r2SCAN + SOC predicts that Co₃MnY₂Ge₄ (P4̄m2, #115) has a magnetic anisotropy energy density of -0.19 MJ/m³ and a magnetocrystalline anisotropy energy of -0.098 meV per magnetic atom.
r2SCAN + SOC gives Fe3NiP4 (Pm) a magnetic anisotropy energy density of 0.21 MJ/m³, a magnetocrystalline anisotropy energy of 0.040 meV per magnetic atom, a μ₀H_a of 2.5 T, a hardness parameter κ of 2.49 and a theoretical (BH)_max of 8 kJ/m³.